First-principles data

When Nb14WZn (space group P4/mmm) is calculated with r2SCAN meta-GGA, the density of states N(E) averaged over approximately E$_{F}$ ± 0.4 eV is 1.029 states/eV per atom. When an As$_{P}$ center (site 1 of 3) in Y$_{2}$Co$_{12}$P$_{7}$ (space group P$\bar{6}$) (1 of 14 replaced) is calculated with DFT (PBEsol), the density of states N(E) averaged over approximately E$_{F}$ ± 0.4 eV is 0.689 states/eV per atom, the degree of spin polarisation around E$_{F}$ is -3.64 %, the cell spin magnetic moment is 8.572 μ_B and the max. atomic spin moment m$_{s}$ is 0.638 μ_B. We ran DFT (PBEsol) on a neutral Ba$_{Ir}$ center in BaIr$_{2}$Ga$_{9}$ (space group P6/mmm) (periodic cell with 24 atoms) and found that its density of states N(E) averaged over approximately E$_{F}$ ± 0.4 eV is 0.391 states/eV per atom. We ran BEEF-vdW on a Bi$_{Sb}$ center in famatinite-type Cu$_{3}$SbSe$_{4}$ (1 of 4 replaced) and found that its density of states N(E) averaged over approximately E$_{F}$ ± 0.4 eV is 0.511 states/eV per atom. We ran rev-vdW-DF2 on a neutral Cu-on-Ge antisite (site 1 of 2) in Ba2CuGe3 (space group Fmmm) (24-atom cell) and found that its density of states N(E) averaged over approximately E$_{F}$ ± 0.4 eV is 0.475 states/eV per atom. We ran DFT (PBEsol) on GaAl$_{2}$B$_{2}$P$_{2}$N$_{3}$ (space group Cm) and found that its density of states N(E) averaged over approximately E$_{F}$ ± 0.4 eV is 0.102 states/eV per atom. When a neutral Zr$_{Mo}$ center (site 1 of 3) in Zr$_{2}$TiMo$_{3}$N$_{6}$ (space group P312) (periodic cell with 36 atoms) is calculated with HISS, the density of states N(E) averaged over approximately E$_{F}$ ± 0.4 eV is 0.214 states/eV per atom. We ran DFT-LDA on a neutral Ru$_{Rh}$ center (next to 12 Rh) in RuRh$_{7}$ (space group Fm$\bar{3}$m) (periodic cell with 32 atoms) and found that its density of states N(E) averaged over approximately E$_{F}$ ± 0.4 eV is 1.288 states/eV per atom.